Computed values

Al7InB2N4As6 (Pm); DFT (r2SCAN) (remark: doubtful: it includes the strain energy of another functional's geometry); E<sub>mix</sub> (ref. In<sub>4</sub>BN<sub>2</sub>As<sub>3</sub> and Al<sub>4</sub>BN<sub>2</sub>As<sub>3</sub>, both R3m) 10.88 meV per atom